| compound | space group | case | functional | remark | result |
|---|---|---|---|---|---|
| NiAs-type nickel bismuthide | P6₃/mmc, no. 194 | - | TASK | not checked against measurements | Sharvin conductance per unit area through the (0001) plane 0.797 ×10¹⁵ S/m²; Sharvin conductance per unit area through the (101̄0) plane 0.863 ×10¹⁵ S/m²; Sharvin conductance per unit area through the (112̄0) plane 0.885 ×10¹⁵ S/m²; Sharvin conductance per unit area through the (101̄1) plane 0.833 ×10¹⁵ S/m²; direction-averaged specific Sharvin conductance 0.833 ×10¹⁵ S/m² |
| beta-NbPd₃ | Pmmn, no. 59 | r2SCAN cell and atomic positions, with b > a > c | r2SCAN | - | Sharvin conductance per unit area through the (001) plane 0.263 ×10¹⁵ S/m²; Sharvin conductance per unit area through the (100) plane 0.598 ×10¹⁵ S/m²; Sharvin conductance per unit area through the (010) plane 0.203 ×10¹⁵ S/m²; Sharvin conductance per unit area through the (110) plane 0.558 ×10¹⁵ S/m²; Sharvin conductance per unit area through the (101) plane 0.440 ×10¹⁵ S/m²; Sharvin conductance per unit area through the (011) plane 0.262 ×10¹⁵ S/m² |
| CrB-type HfPt | - | geometry optimized at the r²SCAN level, axis convention a < c < b | r2SCAN | the lattice has imaginary phonons at 295 K in one or more functionals | Sharvin conductance per unit area through the (111) plane 0.484 ×10¹⁵ S/m² |
| YNb₆Sn₆ | P6/mmm, no. 191 | DFT-r2SCAN optimised crystal structure | LAK | - | Sharvin conductance per unit area through the (0001) plane 0.135 ×10¹⁵ S/m²; Sharvin conductance per unit area through the (101̄0) plane 0.157 ×10¹⁵ S/m²; Sharvin conductance per unit area through the (112̄0) plane 0.159 ×10¹⁵ S/m²; Sharvin conductance per unit area through the (101̄1) plane 0.154 ×10¹⁵ S/m² |
| Chevrel-phase AgMo₆S₈ | - | DFT-r2SCAN optimised crystal structure | LAK | - | Sharvin conductance per unit area through the (0001) plane 0.248 ×10¹⁵ S/m²; Sharvin conductance per unit area through the (101̄0) plane 0.211 ×10¹⁵ S/m²; Sharvin conductance per unit area through the (112̄0) plane 0.211 ×10¹⁵ S/m²; Sharvin conductance per unit area through the (101̄1) plane 0.218 ×10¹⁵ S/m² |
| Nb3AsTe3 | P63/m | r2SCAN structure | LAK | - | Sharvin conductance per unit area through the (0001) plane 0.206 ×10¹⁵ S/m²; Sharvin conductance per unit area through the (101̄0) plane 0.101 ×10¹⁵ S/m²; Sharvin conductance per unit area through the (112̄0) plane 0.101 ×10¹⁵ S/m²; Sharvin conductance per unit area through the (101̄1) plane 0.196 ×10¹⁵ S/m² |
| Sc5Re2C7 | Cmmm | r2SCAN structure, axes c < a < b | r2SCAN | - | Sharvin conductance per unit area through the (111) plane 0.291 ×10¹⁵ S/m² |
| Y₃GaC | Pm3̄m, no. 221 | DFT-r2SCAN optimised crystal structure | r2SCAN + SOC | its Fermi surface is small, so slight doping could change this greatly | Sharvin conductance per unit area through the (001) plane 0.0259 ×10¹⁵ S/m²; Sharvin conductance per unit area through the (110) plane 0.0238 ×10¹⁵ S/m²; Sharvin conductance per unit area through the (111) plane 0.0241 ×10¹⁵ S/m² |
| hcp metallic lead | P6₃/mmc, no. 194 | - | PBEsol | not checked against measurements; the lattice has imaginary phonons at 295 K in one or more functionals | Sharvin conductance per unit area through the (0001) plane 0.928 ×10¹⁵ S/m²; Sharvin conductance per unit area through the (101̄0) plane 0.859 ×10¹⁵ S/m²; Sharvin conductance per unit area through the (112̄0) plane 0.831 ×10¹⁵ S/m²; Sharvin conductance per unit area through the (101̄1) plane 0.912 ×10¹⁵ S/m²; direction-averaged specific Sharvin conductance 0.902 ×10¹⁵ S/m² |
| Zr₂Ni₂Sn | P4/mbm, no. 127 | - | PBEsol | not checked against measurements; the lattice has imaginary phonons at 295 K in one or more functionals | Sharvin conductance per unit area through the (001) plane 0.723 ×10¹⁵ S/m²; Sharvin conductance per unit area through the (100) plane 0.331 ×10¹⁵ S/m²; Sharvin conductance per unit area through the (110) plane 0.315 ×10¹⁵ S/m²; Sharvin conductance per unit area through the (101) plane 0.663 ×10¹⁵ S/m²; Sharvin conductance per unit area through the (111) plane 0.618 ×10¹⁵ S/m²; direction-averaged specific Sharvin conductance 0.475 ×10¹⁵ S/m² |
| Ag₂BiO₃ | Pnna, no. 52 | r²SCAN geometry, a < b < c setting | LAK | its Fermi surface is small, so slight doping could change this greatly | Sharvin conductance per unit area through the (001) plane 0.0227 ×10¹⁵ S/m²; Sharvin conductance per unit area through the (100) plane 0.0276 ×10¹⁵ S/m²; Sharvin conductance per unit area through the (010) plane 0.0595 ×10¹⁵ S/m²; Sharvin conductance per unit area through the (110) plane 0.0434 ×10¹⁵ S/m²; Sharvin conductance per unit area through the (101) plane 0.0287 ×10¹⁵ S/m²; Sharvin conductance per unit area through the (011) plane 0.0520 ×10¹⁵ S/m² |
| IrGe₄ | P3₁21, no. 152 | DFT-r2SCAN optimised crystal structure | r2SCAN | - | Sharvin conductance per unit area through the (0001) plane 0.263 ×10¹⁵ S/m²; Sharvin conductance per unit area through the (101̄0) plane 0.121 ×10¹⁵ S/m²; Sharvin conductance per unit area through the (112̄0) plane 0.119 ×10¹⁵ S/m²; Sharvin conductance per unit area through the (101̄1) plane 0.183 ×10¹⁵ S/m² |
| Chevrel-phase Mo₃S₄ | - | DFT-r2SCAN optimised crystal structure | r2SCAN + SOC | - | Sharvin conductance per unit area through the (0001) plane 0.216 ×10¹⁵ S/m²; Sharvin conductance per unit area through the (101̄0) plane 0.199 ×10¹⁵ S/m²; Sharvin conductance per unit area through the (112̄0) plane 0.199 ×10¹⁵ S/m²; Sharvin conductance per unit area through the (101̄1) plane 0.205 ×10¹⁵ S/m² |
| Mg₂Cu | Fddd, no. 70 | r²SCAN geometry, a < b < c setting | r2SCAN | - | Sharvin conductance per unit area through the (111) plane 0.562 ×10¹⁵ S/m² |
| NaTl-type LiZn | Fd3̄m, no. 227 | - | r2SCAN | not checked against measurements | Sharvin conductance per unit area through the (001) plane 0.894 ×10¹⁵ S/m²; Sharvin conductance per unit area through the (110) plane 0.868 ×10¹⁵ S/m²; Sharvin conductance per unit area through the (111) plane 0.895 ×10¹⁵ S/m²; direction-averaged specific Sharvin conductance 0.885 ×10¹⁵ S/m² |
| YZnAl | P63/mmc | r2SCAN structure | PBEsol | - | Sharvin conductance per unit area through the (0001) plane 0.429 ×10¹⁵ S/m²; Sharvin conductance per unit area through the (101̄0) plane 0.507 ×10¹⁵ S/m²; Sharvin conductance per unit area through the (112̄0) plane 0.530 ×10¹⁵ S/m²; Sharvin conductance per unit area through the (101̄1) plane 0.520 ×10¹⁵ S/m² |
| Ba3Ga2Al3 | P63/mmc | r2SCAN structure | LAK | - | Sharvin conductance per unit area through the (0001) plane 0.225 ×10¹⁵ S/m²; Sharvin conductance per unit area through the (101̄0) plane 0.226 ×10¹⁵ S/m²; Sharvin conductance per unit area through the (112̄0) plane 0.227 ×10¹⁵ S/m²; Sharvin conductance per unit area through the (101̄1) plane 0.235 ×10¹⁵ S/m² |
| La₂Al₂I | P6₃/mmc, no. 194 | DFT-r2SCAN optimised crystal structure | PBEsol | without dispersion, so weakly bound layers or chains may lie too far apart | Sharvin conductance per unit area through the (0001) plane 0.0954 ×10¹⁵ S/m²; Sharvin conductance per unit area through the (101̄0) plane 0.294 ×10¹⁵ S/m²; Sharvin conductance per unit area through the (112̄0) plane 0.300 ×10¹⁵ S/m²; Sharvin conductance per unit area through the (101̄1) plane 0.288 ×10¹⁵ S/m² |
| CaGaSn | P63/mmc | r2SCAN structure | HSE06 | - | Sharvin conductance per unit area through the (0001) plane 0.0777 ×10¹⁵ S/m²; Sharvin conductance per unit area through the (101̄0) plane 0.0700 ×10¹⁵ S/m²; Sharvin conductance per unit area through the (112̄0) plane 0.0679 ×10¹⁵ S/m²; Sharvin conductance per unit area through the (101̄1) plane 0.0713 ×10¹⁵ S/m² |
| YRh₃C | Pm3̄m, no. 221 | DFT-r2SCAN optimised crystal structure | r2SCAN | - | Sharvin conductance per unit area through the (001) plane 0.112 ×10¹⁵ S/m²; Sharvin conductance per unit area through the (110) plane 0.0983 ×10¹⁵ S/m²; Sharvin conductance per unit area through the (111) plane 0.0989 ×10¹⁵ S/m² |
| BaGe (barium monogermanide) | Cmcm, no. 63 | r2SCAN cell and atomic positions, with b > a > c | r2SCAN + SOC | - | Sharvin conductance per unit area through the (111) plane 0.123 ×10¹⁵ S/m² |
| YNi2Ge2 | I4/mmm | - | r2SCAN | not checked against measurements | Sharvin conductance per unit area through the (001) plane 0.712 ×10¹⁵ S/m²; Sharvin conductance per unit area through the (100) plane 0.620 ×10¹⁵ S/m²; Sharvin conductance per unit area through the (110) plane 0.602 ×10¹⁵ S/m²; Sharvin conductance per unit area through the (101) plane 0.663 ×10¹⁵ S/m²; Sharvin conductance per unit area through the (111) plane 0.628 ×10¹⁵ S/m²; direction-averaged specific Sharvin conductance 0.669 ×10¹⁵ S/m² |
| Zr2Rh | I4/mcm | r2SCAN structure | LAK | the lattice has imaginary phonons at 295 K in one or more functionals | Sharvin conductance per unit area through the (001) plane 0.589 ×10¹⁵ S/m²; Sharvin conductance per unit area through the (100) plane 0.718 ×10¹⁵ S/m²; Sharvin conductance per unit area through the (110) plane 0.700 ×10¹⁵ S/m²; Sharvin conductance per unit area through the (101) plane 0.664 ×10¹⁵ S/m²; Sharvin conductance per unit area through the (111) plane 0.687 ×10¹⁵ S/m² |
| Cu (copper) | Fm3̄m, no. 225 | - | r2SCAN + SOC | not checked against measurements | Sharvin conductance per unit area through the (001) plane 1.10 ×10¹⁵ S/m²; Sharvin conductance per unit area through the (110) plane 1.17 ×10¹⁵ S/m²; Sharvin conductance per unit area through the (111) plane 1.11 ×10¹⁵ S/m²; direction-averaged specific Sharvin conductance 1.14 ×10¹⁵ S/m² |
| Lu₂Ni₂In | Cmmm, no. 65 | r2SCAN cell and atomic positions, with b > a > c | PBEsol | - | Sharvin conductance per unit area through the (001) plane 0.546 ×10¹⁵ S/m²; Sharvin conductance per unit area through the (100) plane 0.625 ×10¹⁵ S/m²; Sharvin conductance per unit area through the (010) plane 0.325 ×10¹⁵ S/m²; Sharvin conductance per unit area through the (110) plane 0.622 ×10¹⁵ S/m²; Sharvin conductance per unit area through the (101) plane 0.675 ×10¹⁵ S/m²; Sharvin conductance per unit area through the (011) plane 0.551 ×10¹⁵ S/m² |
| W2N | I41/amd | r2SCAN structure | r2SCAN | the lattice has imaginary phonons at 295 K in one or more functionals | Sharvin conductance per unit area through the (001) plane 0.730 ×10¹⁵ S/m²; Sharvin conductance per unit area through the (100) plane 0.881 ×10¹⁵ S/m²; Sharvin conductance per unit area through the (110) plane 0.875 ×10¹⁵ S/m²; Sharvin conductance per unit area through the (101) plane 0.871 ×10¹⁵ S/m²; Sharvin conductance per unit area through the (111) plane 0.875 ×10¹⁵ S/m² |
| SrAg₂Si₂ | I4/mmm, no. 139 | DFT-r2SCAN optimised crystal structure | LAK | - | Sharvin conductance per unit area through the (001) plane 0.536 ×10¹⁵ S/m²; Sharvin conductance per unit area through the (100) plane 0.453 ×10¹⁵ S/m²; Sharvin conductance per unit area through the (110) plane 0.451 ×10¹⁵ S/m²; Sharvin conductance per unit area through the (101) plane 0.468 ×10¹⁵ S/m²; Sharvin conductance per unit area through the (111) plane 0.456 ×10¹⁵ S/m² |
| skutterudite LaPt₄Ge₁₂ | - | DFT-r2SCAN optimised crystal structure | HSE06 | - | Sharvin conductance per unit area through the (001) plane 0.429 ×10¹⁵ S/m²; Sharvin conductance per unit area through the (110) plane 0.444 ×10¹⁵ S/m²; Sharvin conductance per unit area through the (111) plane 0.448 ×10¹⁵ S/m² |
| LuIrSi | Pnma | r2SCAN structure, axes b < a < c | HSE06 | - | Sharvin conductance per unit area through the (111) plane 0.170 ×10¹⁵ S/m² |
| Heusler Ni₂HfGa | - | DFT-r2SCAN optimised crystal structure | LAK | - | Sharvin conductance per unit area through the (001) plane 0.624 ×10¹⁵ S/m²; Sharvin conductance per unit area through the (110) plane 0.693 ×10¹⁵ S/m²; Sharvin conductance per unit area through the (111) plane 0.738 ×10¹⁵ S/m² |
| fluorite-type AuIn₂ | - | - | r2SCAN + SOC | not checked against measurements | Sharvin conductance per unit area through the (001) plane 0.639 ×10¹⁵ S/m²; Sharvin conductance per unit area through the (110) plane 0.642 ×10¹⁵ S/m²; Sharvin conductance per unit area through the (111) plane 0.667 ×10¹⁵ S/m²; direction-averaged specific Sharvin conductance 0.649 ×10¹⁵ S/m² |
| HfNi₄P₂ | P4₂/mnm, no. 136 | DFT-r2SCAN optimised crystal structure | HSE06 | - | Sharvin conductance per unit area through the (001) plane 0.620 ×10¹⁵ S/m²; Sharvin conductance per unit area through the (100) plane 0.615 ×10¹⁵ S/m²; Sharvin conductance per unit area through the (110) plane 0.653 ×10¹⁵ S/m²; Sharvin conductance per unit area through the (101) plane 0.635 ×10¹⁵ S/m²; Sharvin conductance per unit area through the (111) plane 0.641 ×10¹⁵ S/m² |